Simulation summary

HSE06 on r2SCAN geometries run on low-density a-InGaZnO4 model with ρ = 4.75 g·cm⁻³, O atom (bonded to 2 In and 1 Zn; 1.70 Å from the defect) at interstitial H (charge +1; as a hydroxyl; nearest metals Ga at 2.5 Å, Ga at 2.5 Å, Zn at 2.6 Å, In at 2.9 Å and In at 3.2 Å) (remark: such values missed their lab check; a learned potential made the glass; the structure isn't a minimum in HSE06) finished: electric quadrupole coupling constant C_Q of the O-17 nucleus = -3.64 MHz